First-principles data

Crystal & Space group & Case & Functional & Remark & Result \\
\hline
HfSSe & R3m & -1% uniaxial strain along [1-100] & DFT (PBE) & - & total energy per atom referenced to zero strain 0.702 meV/atom; tension-positive uniaxial stress -0.710 GPa \\
smithsonite (ZnCO3) & R-3c & -1.5% biaxial strain in the (10-10) plane & PET-OMat-S (machine-learned potential) & - & total energy per atom referenced to zero strain 2.838 meV/atom; mean in-plane stress (negative in compression) -3.130 GPa \\
delafossite copper indium oxide & - & under biaxial strain of +1.6% in the (11-20) plane & PBEsol+D3(BJ) & - & total energy per atom referenced to zero strain 5.118 meV/atom \\
MgSiO3 & R3c & -0.8% uniaxial strain along [1-100] & revPBE & - & total energy per atom referenced to zero strain 0.741 meV/atom; tension-positive uniaxial stress -2.973 GPa \\
In2Ga2P3As & R3m & +1.5% uniaxial strain along [0001] & GFN1-xTB (tight binding) & - & total energy per atom referenced to zero strain 1.758 meV/atom; tension-positive uniaxial stress 1.531 GPa \\
PbCdGeS4 & I-4 & +2.4% biaxial strain in the (001) plane & PET-OMat-S (machine-learned potential) & - & total energy per atom referenced to zero strain 2.540 meV/atom; mean in-plane stress (negative in compression) 0.641 GPa \\
MgNb3 & Pm-3n, #223 & under biaxial strain of -1% in the (001) plane & PET-OMat-S (machine-learned potential) & - & total energy per atom referenced to zero strain 1.231 meV/atom; mean in-plane stress (negative in compression) -1.091 GPa \\
ScIn2AlO6 & Cm & +0.5% uniaxial strain along [100] & DFT (PBE) & - & total energy per atom referenced to zero strain 0.063 meV/atom; tension-positive uniaxial stress 0.483 GPa \\
InGaTe2 & I222 & +1% biaxial strain in the (100) plane & DFT (PBE) & - & total energy per atom referenced to zero strain 0.522 meV/atom; mean in-plane stress (negative in compression) 0.381 GPa \\
Os3NiSb3As5 & Pm & -3% biaxial strain in the (001) plane & DFT (PBE) & - & total energy per atom referenced to zero strain 31.46 meV/atom; mean in-plane stress (negative in compression) -9.350 GPa \\
CrWN2 & Pmm2, #25 & uniaxially strained by +2% along [010], zero transverse strain & MACE-MPA-0 (machine-learned potential) & - & total energy per atom referenced to zero strain 6.166 meV/atom; tension-positive uniaxial stress 10.71 GPa \\
Ba2ZrTiO6 & Fm-3m & +3% biaxial strain in the (001) plane & DFT (PBE) & - & total energy per atom referenced to zero strain 21.91 meV/atom; mean in-plane stress (negative in compression) 8.120 GPa \\
β-trisilicon tetranitride & - & under biaxial strain of +2.4% in the (0001) plane & non-SCC DFTB (tight binding) & - & total energy per atom referenced to zero strain 22.25 meV/atom; mean in-plane stress (negative in compression) 13.64 GPa \\
SrPbNb2O6 & P4/mmm, #123 & uniaxially strained by +2% along [001], zero transverse strain & PET-MAD-S 1.6 (machine-learned potential) & - & total energy per atom referenced to zero strain 5.407 meV/atom; tension-positive uniaxial stress 6.292 GPa \\
Ta2W2MoN5 & P3m1 & +2.4% biaxial strain in the (0001) plane & DFT (PBEsol) & doubtful & total energy per atom referenced to zero strain 24.79 meV/atom \\
In2Ga2PSbAs2 & C2, #5 & +0.5% [010] uniaxial strain & SevenNet-0+D3(BJ) (machine-learned potential) & - & total energy per atom referenced to zero strain 0.089 meV/atom; tension-positive uniaxial stress 0.221 GPa \\